First-principles data

When the recoil ejection of MoO from the surface of monolayer of MoS2, then modified (S replaced by 2 O: 2.9 per nm²) (kick along the outward normal to the group MoO as a whole, which has 1 Mo-S and 3 Mo-O bonds to the surface and whose Mo lies 1.53 Å below the highest atom, 1.40 nm² cell at 0 K, one trajectory after a recoil of 9.188 eV) is calculated with r2SCAN molecular dynamics, the ejection angle from the surface normal as the MoO3S clears the surface is 27 degrees, the translational kinetic energy of MoO3S parallel to the surface at the moment of escape is 0.23 eV, the kinetic energy of the MoO3S group about its centre of mass as it comes free is 0.53 eV, the kinetic energy of the substrate when the MoO3S group clears the surface is 0.88 eV and the max. displacement in the slab as the MoO3S group gets clear is 0.49 Å.